Formula  System  Theory  Remark  E_bind(H) w.r.t. H_i 8.3 Å into Si0.75Ge0.25, positive if bound, EF = E_midgap of Si0.75Ge0.25 [eV]  E_bind(H) w.r.t. H_i 8.3 Å into Si0.75Ge0.25, positive if bound, EF at CBM(Si0.75Ge0.25) [eV]
Si vacancy with added H near the interface of pseudomorphic Si0.75Ge0.25 on Si(001)  z = 3.4 Å into Si0.75Ge0.25, with z = 0 at interface 1  HSE06  one site in one model; not checked against measurements  2.16  1.26